{"compound": "Y2Pt6Si", "space_group": "R-3m", "system": "(0001) surface, 11.5 Å film", "method": "DFT-r2SCAN", "calculated band-gap energy [eV]": 0.00}
{"compound": "tetragonal PtPb3Bi", "space_group": "P42/mnm", "system": "neutral V_Pb defect (4-fold site), 40-atom host supercell, chemical potentials taken from the elemental phases", "method": "PET-OMAD-S (machine-learned potential)", "defect formation energy [eV]": 1.08}
{"compound": "monoclinic V5Pd7", "space_group": "C2/m", "system": "(100) slab, d_slab = 12.2 Å", "method": "DFT-HSE06", "remark": "doubtful: it includes the strain energy of another functional's geometry", "surface energy [J m-2]": 2.09}
{"compound": "cubic Ir2AuTe4", "space_group": "Fd-3m", "method": "HSEsol", "density of states within about 0.4 eV of the Fermi energy [states/eV per atom]": 0.317}
{"compound": "trigonal Sc3Pt2Ag3", "space_group": "P31m", "system": "neutral Ag_Pt defect, calculated in a cell of 24 atoms", "method": "DFT-HSE06", "density of states within about 0.4 eV of the Fermi energy [states/eV per atom]": 0.483}
{"compound": "orthorhombic Ca2LaIr", "space_group": "Pnma", "system": "(010) slab, d_slab = 9.6 Å", "method": "HSE12s", "calculated band-gap energy [eV]": 0.00}
{"compound": "hexagonal Ba2Mg6Sn3", "space_group": "P-62m", "system": "(10-10) slab, d_slab = 7.6 Å", "method": "HISS", "remark": "doubtful: it includes the strain energy of another functional's geometry", "surface energy [J m-2]": 0.60}
{"compound": "Sr2Rh4Sn3Sb", "space_group": "C222", "system": "Pb substituting for Sn (5-fold site), 1 in 9", "method": "HISS", "density of states within about 0.4 eV of the Fermi energy [states/eV per atom]": 0.381}
{"compound": "monoclinic CaMnCl6", "space_group": "C2", "system": "sheet, thickness of 2 layers", "method": "HISS", "effective mass of electrons [m_0]": 4.13}
{"compound": "rock-salt InAs", "space_group": "Fm-3m", "system": "Sn substituting for In, 1 in 16", "method": "DFT (LDA)", "remark": "doubtful: it includes the strain energy of another functional's geometry", "substitutional energy [eV]": -0.08}
{"compound": "monoclinic CoTi2S4", "space_group": "C2/m", "system": "(010) slab, d_slab = 6.6 Å", "method": "DFT-HSE06", "remark": "doubtful: it includes the strain energy of another functional's geometry", "surface energy [J m-2]": 0.84}
{"compound": "Lu2Ni2In", "space_group": "P4/mbm", "system": "(100) surface, 3.6 Å film", "method": "r²SCAN+SOC", "density of states within about 0.2 eV of the Fermi energy [states/eV per atom]": 0.653}
{"compound": "tetragonal YSc2Pd3", "space_group": "P4/mmm", "method": "DFT-PBEsol", "density of states within about 0.2 eV of the Fermi energy [states/eV per atom]": 0.655, "GH [GPa]": 38.20, "Young's modulus (Voigt–Reuss–Hill average) [GPa]": 103.1, "c11 [GPa]": 155.7, "c12 [GPa]": 86.95, "c13 [GPa]": 93.42}
{"compound": "trigonal Cd2HgSSe2", "space_group": "P3m1", "system": "(11-20) slab, d_slab = 10.6 Å", "method": "vdW-DF-cx", "calculated minimum direct band gap [eV]": 0.901}
{"compound": "tetragonal IrNiCu4", "space_group": "P4/mmm", "method": "BEEF-vdW", "remark": "doubtful: it includes the strain energy of another functional's geometry", "formation energy [eV atom⁻¹]": 0.11}
{"compound": "tetragonal CuSnSb2", "space_group": "I-42d", "system": "(110) slab, d_slab = 10.9 Å", "method": "DFT-r2SCAN", "work function [eV]": 4.73}